According to DFT-PBEsol, a (010)-oriented PdAuSn8 surface (space group C222, No. 21) (17.4 Å thick film) has a surface formation energy of 0.46 J m⁻².
At the PET-OMAD-S (machine-learned potential) level, the (0001) surface of A-type Lu2O3 (space group P-3m1) (11.4 Å film) shows a surface formation energy of 0.35 J m⁻².
According to PBE0@PBE, Mo4S5Se3 (space group P3m1, No. 156) has a theoretical max. energy gap near E_F of 1.667 eV and a theoretical HOMO-LUMO gap of 1.667 eV.
According to DFT (LDA), a C atom occupying a N lattice site (C_N) (next to 1 Al and 5 Ga) in Ga3AlN4 (space group Cmmm, No. 65) (25% C doping) (remark: doubtful) has a net μ_spin per cell of 0.065 μ_B and a largest local spin magnetic moment μ_spin of 0.031 μ_B.
At the B3LYP level, a (001)-oriented YSc2N3 surface (space group Cmcm, No. 63) (4.7 Å thick film) shows an IP of 3.73 eV.
According to DFT-HSE06, K2TaNbO6 (space group P4/mmm) has a theoretical max. energy gap near E_F of 3.068 eV and a theoretical HOMO-LUMO gap of 3.068 eV. As measured, KTa0.5Nb0.5O3 (alloy) has a band gap of 3.6 eV.
At the DFT-PBE level, the (110) surface of Fe2CoNi (space group Pmmm) (4.1 Å film) shows a total magnetic moment per atom of 2.04 μ_B/atom.
According to DFT (LDA), the (11-20) surface of AgAl (space group R-3m) (10.4 Å film) (remark: doubtful: it includes the strain energy of another functional's geometry) has a surface formation energy of 1.14 J m⁻².